Task: estimate the r2SCAN on r2SCAN+rVV10 geometries result for a surface Ru atom (bonded to O and 9 Ru, and to Hf of the adsorbate; 1.2 Å below the adsorbate-free surface's top heavy atom; one of 2 alike) beside the adsorbed product of the step Hf(NMe2)4 → Hf(NMe2)3* + NMe2* on (2×2)-O/Ru(0001) (0.25 ML, hcp hollow) (coverage = 0.99/nm2) (remark: the product may have lower forms).
Answer: Bader charge on Ru in the ground state -0.05 e, Bader charge of Ru with the core hole (hole charge included) -0.32 e and spread of initial-state Ru 3d5/2 binding-energy shifts over like sites (maximum minus minimum) 0.17 eV

Task: estimate the r2SCAN on r2SCAN+rVV10 geometries result for a surface Ru atom (bonded to 6 Al and 4 Ru, and to C and Al of the adsorbate; 0.2 Å above the adsorbate-free surface's top heavy atom; one of 2 alike) beside intact adsorbed AlMe3 on clean RuAl(110) (coverage = 1.00/nm2).
Answer: Bader charge on Ru in the ground state -1.77 e and Bader charge of Ru with the core hole (hole charge included) -1.56 e